BaPbAl4S8 (space group P422) by mBEEF -> direction-averaged hole mass mh (harmonic mean) 1.951 mₑ
orthorhombic Ga2MnO8W (space group #65) by r2SCAN (remark: doubtful) -> direction-averaged hole mass mh (harmonic mean) 2.851 mₑ